Computed values

Within DD-RSH-CAM, ScB3N4 (Amm2, no. 38) is found to have a calculated band gap of 3.92 eV.
Within MS-PBEl, Ni3CuAl2 (P3m1, no. 156) (+2.4% biaxial strain parallel to (11-20)) is found to have a calculated band gap of 0.00 eV.
Within revM11, BeHgGeSe4 (I-4, no. 82) is found to have a calculated band gap of 5.95 eV.
Within r2SCAN+D3(BJ), montroydite (mercuric oxide) (-0.75% axial strain in the [100] direction) is found to have a calculated band gap of 1.40 eV. Experimentally, unstrained HgO (Pnma) has a band gap of 2.15 eV (300 K).
NaCl-type tin selenide (+0.75% biaxial strain parallel to (111)) was studied in AM05, where its calculated band gap equals 0.00 eV. Measurements on unstrained SnSe (orthorhombic, Pnma) find a band gap of 0.9 eV.
Within PBEsol, Mg3Cd2ZnSe6 (P3m1, no. 156) (keeping the Mg3Cd2ZnS6 lattice) is found to have a calculated band gap of 1.34 eV.
Zr3PtS6Se2 (P3m1, no. 156) (-4.5% biaxial strain parallel to (0001), zero out-of-plane strain) was studied in r2SCAN+D3(BJ), where its calculated band gap equals 0.16 eV.
Within sX-LDA, O (P42/mnm) (at 2 GPa) is found to have a calculated band gap of 5.12 eV.
PbAg2C2O6 (P-3, no. 147) was studied in r2SCAN+rVV10, where its calculated band gap equals 3.19 eV.
Within HSE06+D3(BJ), monoclinic tetrathiafulvalene (C6H4S4) (P = 4 GPa) is found to have a calculated band gap of 1.78 eV.
Within BEEF-vdW, RhSn (C2/m, no. 12) is found to have a calculated band gap of 0.00 eV.
KNiO6I (P312, no. 149) was studied in HSE06, where its calculated band gap equals 3.25 eV.
ordered Cd0.375Hg0.625O (P1, no. 1) (P = 6 GPa) was studied in rev-vdW-DF2, where its calculated band gap equals 0.61 eV.
KLuO2 (P6_3/mmc, no. 194) (P = 5 GPa) was studied in OFR2, where its calculated band gap equals 3.79 eV.
Ir2PbB2 (I4/mmm, no. 139) (keeping the Ir2GaB2 lattice) was studied in HSE06, where its calculated band gap equals 0.00 eV.
Bi2O2Se (bismuth oxyselenide) (I4/mmm, no. 139) was studied in PBEsol, where its calculated band gap equals 0.44 eV.